We ran r2SCAN on Zn3Au2NiZr3 (P-62m) and found that its Ni NQCC (absolute value) is 2.65 MHz, its highest Ni NQR frequency is 1.32 MHz, its principal component of the electric field gradient at the zinc site is 1.20 ×10²¹ V/m², its zinc electric field gradient (EFG) asymmetry parameter is 0.52, its Zn NQCC (absolute value) is 3.55 MHz and its highest Zn NQR frequency is 1.02 MHz. We ran r²SCAN+rVV10 shifted to the HSE06 gap on PtRb2I4Br2 (I4/mmm) and found that its refractive index n (λ → ∞) is 2.32, its high-frequency relative permittivity is 5.40, its real refractive index (589 nm) is 2.92, its zero-frequency electronic birefringence Δn(0) is 0.236, its optical anisotropy Δn (589 nm) is 0.532 and its direct absorption edge (α = 1 μm⁻¹) is 1.84 eV. We ran r²SCAN+rVV10 on BiIn3Ag (P21/m) and found that its average QTAIM atomic volume of Ag is 21.3 Å^3, its average QTAIM atomic volume of In is 25.0 Å^3 and its average QTAIM atomic volume of Bi is 30.3 Å^3. When EuPdAt4O12 (C2) is calculated with r2SCAN, the magnetization is 0.30 T and the spin polarization P at the Fermi energy is 77 %.